Simulation summary

Ir(111), with a quarter layer of O in fcc hollows (2×2), surface Ir atom (bonded to 9 Ir, and to Cl of the adsorbate; 1.2 Å below the adsorbate-free surface's top heavy atom) beside intact adsorbed MoOCl4, coverage 0.98 per nm²; r2SCAN ΔSCF on r2SCAN+rVV10 geometries (remark: its lab check passed, but had no case like this; at best metastable, as a reacted form is lower); Ir 4f7/2 core-level binding energy relative to EF (calibrated against one experimental peak) 60.43 eV; Ir 4f7/2 BE shift from the substrate signal -0.38 eV; initial-state part of BE(Ir 4f7/2) − BE(substrate Ir 4f7/2) -0.44 eV; final-state component of the Ir 4f7/2 CLS (referenced to the substrate line) 0.06 eV